Simulation summary

RPBE//rev-vdW-DF2 predicts that the reaction Ru(cymene)(tmm)* → Ru(tmm)* + cymene* on Ru(0001) precovered with 1.9 tmm per nm² (1.59 nm² cell, cymene: p-cymene, tmm: trimethylenemethane) (remark: DFT didn't follow the whole path; it binds differently on the clean surface; the clean surface's value is doubtful) has a ΔEa,app (covered − clean), with gas-phase reference states of 0.84 eV.